DFT results

compound; space group; theory; result
GeP2; Pbam; r²SCAN+rVV10; "elastic modulus c44 10.8 GPa; elastic modulus c55 40.8 GPa; elastic modulus c66 15.8 GPa"
La₂MnNiSi₄; Amm2, No. 38; DFT (r2SCAN); "elastic modulus c44 78.6 GPa; elastic modulus c55 69.4 GPa; elastic modulus c66 66.5 GPa"
Bi₃Te₂Se; P3̄m1, No. 164; r²SCAN+rVV10; "elastic modulus c11 75.8 GPa; elastic modulus c12 22.8 GPa; elastic modulus c13 23.0 GPa; elastic modulus c33 34.5 GPa; elastic modulus c44 23.8 GPa; elastic modulus c14 13.1 GPa"
Sc₆PdCu₅; Cmmm, No. 65; DFT (r2SCAN); "elastic modulus c44 48.0 GPa; elastic modulus c55 47.5 GPa; elastic modulus c66 36.0 GPa"
K₂PdAs₂; Cmcm, No. 63; r²SCAN+rVV10; "elastic modulus c44 18.9 GPa; elastic modulus c55 9.2 GPa; elastic modulus c66 17.8 GPa"
HoWO₄Cl; C2/m, No. 12; DFT (r2SCAN); "elastic modulus c11 160 GPa; elastic modulus c12 45.1 GPa; elastic modulus c13 69.8 GPa; elastic modulus c22 169 GPa; elastic modulus c23 27.3 GPa; elastic modulus c33 125 GPa"
Pt₄Cu₅Al; P1̄, No. 2; DFT (r2SCAN); "elastic modulus c44 84.8 GPa; elastic modulus c55 69.1 GPa; elastic modulus c66 56.0 GPa; elastic modulus c14 17.3 GPa; elastic modulus c15 21.2 GPa; elastic modulus c16 -26.8 GPa"
NaFeNbSe₃; P2₁/m, No. 11; DFT (r2SCAN); elastic modulus c46 9.9 GPa
LiTi₃S₆; P3̄m1, No. 164; r²SCAN+rVV10; "elastic modulus c11 160 GPa; elastic modulus c12 34.5 GPa; elastic modulus c13 12.9 GPa; elastic modulus c33 60.6 GPa; elastic modulus c44 17.9 GPa; elastic modulus c14 3.6 GPa"
C5H10CuO6; P21; r²SCAN+rVV10; elastic modulus c46 0.0 GPa
orthorhombic neodymium borate; -; DFT (r2SCAN); "elastic modulus c11 152 GPa; elastic modulus c12 62.4 GPa; elastic modulus c13 98.4 GPa; elastic modulus c22 281 GPa; elastic modulus c23 99.3 GPa; elastic modulus c33 195 GPa"
YPd₂Au₆; C2/m, No. 12; DFT (r2SCAN); elastic modulus c46 -2.7 GPa
olivine iron(III) phosphate; Pnma, No. 62; r²SCAN+U; "elastic modulus c44 39.4 GPa; elastic modulus c55 47.8 GPa; elastic modulus c66 57.3 GPa"
La₅Ga₄; C2/m, No. 12; DFT (r2SCAN); elastic modulus c46 -3.4 GPa
Bi₇O₄(PO₄)₄; P1̄, No. 2; DFT (r2SCAN); "elastic modulus c44 52.1 GPa; elastic modulus c55 38.7 GPa; elastic modulus c66 29.9 GPa; elastic modulus c14 -7.3 GPa; elastic modulus c15 -10.7 GPa; elastic modulus c16 -2.1 GPa"
ε-bismuth trioxide; -; DFT (r2SCAN); "elastic modulus c44 33.2 GPa; elastic modulus c55 14.9 GPa; elastic modulus c66 36.9 GPa"
ZnGa₇Al₄; P1̄, No. 2; DFT (r2SCAN); "elastic modulus c24 4.0 GPa; elastic modulus c25 3.0 GPa; elastic modulus c26 -1.8 GPa; elastic modulus c34 -2.2 GPa; elastic modulus c35 0.2 GPa; elastic modulus c36 1.0 GPa"
Ca₃AuGe₃; C2/m, No. 12; DFT (r2SCAN); elastic modulus c46 5.5 GPa
LiH2C5O4; P-1; DFT (r2SCAN); "elastic modulus c44 24.6 GPa; elastic modulus c55 16.3 GPa; elastic modulus c66 11.6 GPa; elastic modulus c14 -0.3 GPa; elastic modulus c15 -7.4 GPa; elastic modulus c16 0.0 GPa"
GdTl; P4/mmm, No. 123; DFT (r2SCAN); "elastic modulus c11 67.3 GPa; elastic modulus c12 52.2 GPa; elastic modulus c13 47.3 GPa; elastic modulus c33 89.7 GPa; elastic modulus c44 41.0 GPa; elastic modulus c66 29.6 GPa"
Ta₄RhPt₃; C2/m, No. 12; DFT (r2SCAN); "elastic modulus c44 184 GPa; elastic modulus c55 130 GPa; elastic modulus c66 161 GPa; elastic modulus c15 5.8 GPa; elastic modulus c25 -33.9 GPa; elastic modulus c35 42.6 GPa"
Ru₃Rh₅; Pmm2, No. 25; DFT (r2SCAN); "elastic modulus c44 102 GPa; elastic modulus c55 146 GPa; elastic modulus c66 95.8 GPa"
La₂CuS₄; P2₁/c, No. 14; DFT (r2SCAN); "elastic modulus c11 104 GPa; elastic modulus c12 54.4 GPa; elastic modulus c13 46.8 GPa; elastic modulus c22 119 GPa; elastic modulus c23 36.8 GPa; elastic modulus c33 102 GPa"
Ba₂Ag(PO₄)₂; C2/m, No. 12; DFT (r2SCAN); elastic modulus c46 5.4 GPa